| Compound | System | Method | Remark | Core-level Ga 2p binding-energy shift (relative to its element's mean in the defect-free film) [eV] |
|---|---|---|---|---|
| amorphous InGaZnO4 of low density (4.75 g/cm³) | Ga atom (neighbours O at 1.83, 1.89 and 1.90 Å; H at 1.55 Å; nearest metal Zn at 3.06 Å; 1.55 Å from the defect) at interstitial H (charge -1; as H on metal; nearest metals Ga at 1.6 Å, In at 2.9 Å, Zn at 2.9 Å, In at 3.1 Å and Zn at 3.1 Å) | r²SCAN ΔSCF | not checked against measurements; a learned potential made the glass; the structure isn't a minimum in HSE06; usually not the lowest form at this charge; includes a lasting rearrangement of the glass; without the cell's charged background, about 0.2 eV higher per unit of positive charge | -0.24 |